DFT results

YF3 [Pm-3m], Mn replacing Y, on 1 of 8 sublattice sites; DFT-PBEsol; substitutional energy 8.05 eV
zinc-blende AlSb(110) surface, 4.4 Å thick film; TPSS (remark: doubtful: it includes the strain energy of another functional's geometry); γ_surf 0.46 J m-2
TiSiC2(10-10) surface [P63mc], 5.5 Å thick film; DFT-PBE; γ_surf 1.72 J m-2
NiPt3GeSi3 [Pm]; DFT-PBE; mass per unit volume 11.08 g/cc; mean distance to the closest neighbouring atom 2.396 Å; length of lattice vector a 5.575 Å; lattice parameter b 3.592 Å; lattice parameter c 5.992 Å; conventional-cell β 90.08 deg
LaSi2NbO8(100) surface [I-4m2], 3.5 Å thick film; WC; conduction band minimum below the vacuum level 5.49 eV
cristobalite-type BPO4 [I-4], neutral B interstitial, 30-atom cell; PW91; net spin magnetic moment per cell 1 Bohr magnetons; highest spin moment of any atom 0.395 Bohr magnetons
Al2Mg [P-3m1], neutral missing Al atom, supercell size: 27 atoms; DFT (LDA); mean radial displacement of the defect's first coordination shell (positive outward) -0.012 Å; largest displacement of a host atom 0.054 Å
Ga4N3P [P3m1], Ge replacing P, on 1 of 4 sublattice sites; DFT-PBE; length of lattice vector a 3.350 Å; lattice parameter c 11.39 Å; mean dopant–neighbour distance over the 4 closest atoms 2.368 Å; atomic volume change ΔΩ/Ω_0 0.422 %
bcc Fe(111) surface, 5.6 Å thick film; DFT-PBEsol; γ_surf 3.23 J m-2; vs experiment: Fe (bcc, Im-3m): mean surface energy 2.1 J/m²
Ga5InSe4S2 [Cm], two-dimensional (2D) nanosheet, 2L; PBE+D3(BJ); m_e* 0.16 m₀
SnNa4S4(001) surface [P-421c], 10.5 Å thick film; HSE06@PBE; ionization potential 6.64 eV
WVS2Se2 [P3m1]; PBE+D3(BJ); DOS within ~0.4 eV of E_F 0.303 states/eV per atom; near-E_F spin polarization -19.40 %; highest spin moment of any atom 0.642 Bohr magnetons
Bi8PdPt3(0001) surface [R-3], 7.8 Å thick film; DFT-PBE; vacuum work function 4.08 eV
zinc-blende AlAs [F-43m]; DFT-PBE; ε_∞ (isotropic average) 9.603; n_∞ (orientational average) 3.099; refractive index difference n_e − n_o 0.000; vs experiment: electronic permittivity 8.2 (zinc-blende), refractive index 2.97 (300 K)
Ti2SrBaO6 [R3m]; WC; mean atomic volume 12.3 Å³/atom
ε-InSe [P-6m2], sheet, 1 layer; DFT (LDA); cleaving energy 0.16 J m-2
GaAlPN [Pmm2], neutral Al interstitial, 32-atom cell, from the pure elements; DFT-PBEsol; ΔE_f 1.71 eV
Ta2ScLaO8 [Cm], neutral Cu interstitial, supercell size: 24 atoms; DFT-PBE (remark: doubtful); net spin magnetic moment per cell 0.019 Bohr magnetons; highest spin moment of any atom 0.004 Bohr magnetons
In2Cu3ScO6 [C2/m]; MACE-MPA-0 (machine-learned potential); shear modulus (VRH average) 33.70 GPa; Young's modulus E in the Hill approximation 92.43 GPa
B20 AlPt [P213]; DFT-r2SCAN (remark: doubtful); DOS within ~0.4 eV of E_F 0.156 states/eV per atom
AuCuSnBi [P3m1], (11-20) surface, 4.4 Å film; DFT (LDA); vacuum work function 4.46 eV
Al4Ni3(110) surface [C2/m], 3.6 Å thick film; DFT-PBEsol; γ_surf 1.82 J m-2
ScThAs2 [P4/mmm]; SCAN (remark: doubtful); DOS within ~0.4 eV of E_F 0.453 states/eV per atom
Nb2TaHf3N6 [P3m1], S replacing N (site 1 of 6), 16.7% S-doped; DFT-r2SCAN; DOS within ~0.4 eV of E_F 0.313 states/eV per atom